Calculated properties

Task: estimate the HSE06 on r2SCAN geometries result for an O atom (bonded to 1 In, 1 Ga and 1 Zn; 2.78 Å from the defect) at an O vacancy holding one H (charge -1; as H on metal; the missing O was bonded to 3 In and 1 Ga; nearest metals Ga at 1.5 Å, Zn at 1.9 Å, Ga at 2.2 Å, Zn at 3.2 Å and Ga at 3.3 Å) in amorphous InGaZnO4 (a-InGaZnO4) (remark: such values missed their lab check; a learned potential made the glass; metals trap two of the electrons, and in HSE06 such forms are almost never as stable as charge +1).
Answer: C_Q(¹⁷O) 5.41 MHz

Q: What does transition-state theory on PBE0-D3(BJ) give for the gas-phase reaction MoCl4(PMe3)2 + H2 → MoHCl3(PMe3)2 + HCl (remark: not checked against measurements; oxidative addition wasn't searched)?
A: The log10 of the pseudo-first-order rate constant in s⁻¹ at 100 Pa of co-reactant and 200 °C is -7.9, the log10 of the pseudo-first-order rate constant in s⁻¹ at 100 Pa of co-reactant and 300 °C is -5.9 and the log10 of the pseudo-first-order rate constant in s⁻¹ at 100 Pa of co-reactant and 400 °C is -4.4.